- alpha-cristobalite SiO₂ (101) surface carrying 4.9 × 10¹⁴ single silanols/cm², band of the Si-O stretch of O bonded to Mg and Si (one mode per cell) at the reacting site after the step Mg-O-H* + HfCl4 → Mg-O-HfCl3* + HCl (earlier: MgCp2 binds at O-H and loses Cp as CpH, then H2O replaces the grafted group's Cp with OH, releasing CpH), 1.6 nm² surface cell: PBEsol (remark: not checked against measurements; the product may have lower forms) IR intensity per cell with the field normal to the surface 140 km/mol